## CrRh5 (P4/mmm), +2.4% uniaxial strain along [100]
PBEsol results
theoretical band gap: 0.00 eV

## C6H18Cr2N12 (No. 148), -1.6% uniaxial strain along [1-100]
HSE06 results
theoretical band gap: 4.67 eV

## PdFe2CoNi (P4mm)
HISS results
theoretical band gap: 0.00 eV

## Rb2Li4Ac2BiSb3 (No. 8)
HSE06 results
theoretical band gap: 1.23 eV

## Co4Si (No. 87), spins ferromagnetic
PBEsol+SOC results
theoretical band gap: 0.00 eV

## Hf4MoGa (No. 124)
HISS+SOC results
theoretical band gap: 0.00 eV

## Ta4Ir5P5 (I-4), at 6 GPa
r2SCAN-L results
theoretical band gap: 1.04 eV

## rhombohedral perovskite LaCuO3
v2-sregTM results
theoretical band gap: 0.00 eV